Simulation summary

formula; symmetry; system; theory; remark; surface energy γ [J m-2]; measured
Au3In4Sn2; I-4m2; (100) surface, 4.6 Å film; DFT-PBEsol; -; 0.67; -
Rb₂Ni₃S₄ (rubidium nickel sulfide); Fmmm; (110) face, film thickness 10.0 Å; r²SCAN+rVV10; doubtful: it includes the strain energy of another functional's geometry; 1.03; -
intermetallic Rh₂Zn; I4/mmm; (001) face, film thickness 10.9 Å; PET-OMAD-S (machine-learned potential); -; 2.77; -
MnAuO₃ (manganese gold oxide); P2₁/m; (100) face, film thickness 4.4 Å; PET-OMat-S (machine-learned potential); not the ground state; 0.46; -
Ag₈Ge (silver germanide); I4/mmm; (100) face, film thickness 17.2 Å; DFT-HSE06; doubtful: it includes the strain energy of another functional's geometry; 0.89; -
L12 Fe3Ga; Pm-3m; (311) surface, 4.3 Å film; DFT-r2SCAN; -; 2.09; -
intermetallic Y₃Ru₂Zn; P4/mmm; (110) face, film thickness 7.2 Å; BEEF-vdW; doubtful: it includes the strain energy of another functional's geometry; 1.40; -
Cs₃Au₂Br (cesium gold bromide); P4/mmm; (110) face, film thickness 8.9 Å; MS1; -; 0.14; -
intermetallic TaGa₂Al; I4/mmm; (100) face, film thickness 11.4 Å; HSE03; doubtful: it includes the strain energy of another functional's geometry; 1.74; -
CaLaAgTe₃ (calcium lanthanum silver telluride); P2₁/m; (010) face, film thickness 6.5 Å; DFT-HSE06; doubtful: it includes the strain energy of another functional's geometry; 0.69; -
intermetallic ZrPd₂Al₅; I4/mmm; (100) face, film thickness 10.2 Å; DFT-r2SCAN; -; 1.71; -
Ga₃NPSb; P3m1; (112̄0) face, film thickness 5.6 Å; DFT (LDA); doubtful: it includes the strain energy of another functional's geometry; 0.55; -
La₅InSe₄ (lanthanum indium selenide); I4/m; (100) face, film thickness 9.7 Å; BEEF-vdW; doubtful: it includes the strain energy of another functional's geometry; 0.78; -
Ag₂MnCr₂S₆ (silver manganese chromium sulfide); C2/m; (010) face, film thickness 10.2 Å; DFT-PBEsol; -; 0.66; -
intermetallic Co₆PdNi; P3m1; (112̄0) face, film thickness 5.0 Å; SevenNet-0 (machine-learned potential); -; 2.15; -
intermetallic Ni₂InGa₂; P3̄m1; (0001) face, film thickness 9.7 Å; DFT-r2SCAN; -; 1.49; -
intermetallic Pt₃Cu₄; C2/m; (100) face, film thickness 15.6 Å; DFT-r2SCAN; -; 1.83; -
intermetallic Pt₃AgCu₈; C2/m; (001) face, film thickness 6.4 Å; DFT-r2SCAN; doubtful: the cells may differ in a second way, such as a distortion that only some of them made, so their differences needn't come from the stated change; 1.67; -
Zn₆S₅Te; C2; (100) face, film thickness 5.8 Å; HISS; doubtful: it includes the strain energy of another functional's geometry; 0.53; -
PtPdAgB; R3m; (11-20) surface, 9.2 Å film; DFT-r2SCAN; -; 1.44; -
Sc4Zr; I4/m; (110) surface, 5.1 Å film; DFT-r2SCAN; -; 1.40; -
columbium (Nb); Fd3̄m; (111) face, film thickness 15.4 Å; DFT-HSE06; doubtful: it includes the strain energy of another functional's geometry; 2.58; Nb (Im-3m): mean surface energy 2.21 J/m² (at melting point, in vacuum, zero creep)
CaYPt2; P4/mmm; (110) surface, 4.9 Å film; r²SCAN+SOC; -; 0.95; -
intermetallic Sc₄RuZnGa₂; R3̄m; (101̄0) face, film thickness 4.0 Å; PET-OMat-S (machine-learned potential); -; 1.35; -